DFT results

crystal & space group & system & theory & result \\
\hline
tetragonal Hf2Ge & I4/mcm, #140 & Pb_{Ge}, 1-in-8 replacement & DFT-PBEsol & density of states within about 0.4 eV of the Fermi energy 0.450 states/eV per atom \\
tetragonal Ti3Ru2Au & P4/mmm, #123 & (1 0 1)-oriented surface, 11.6 Å slab & WC & density of states within about 0.2 eV of the Fermi energy 0.853 states/eV per atom \\